DFT results

Compound & Symmetry & Method & Theoretical density [g/cm^3] & Energy above the lowest-energy combination of other phases [meV/atom] & Cohesive energy Ec [eV/atom] & DOS at EF [per eV per atom] \\
\hline
rhombohedral ordered Hf0.5Ti0.5C & R-3m, No. 166 & r2SCAN & 9.17 & 47 & 7.55 & 0.12 \\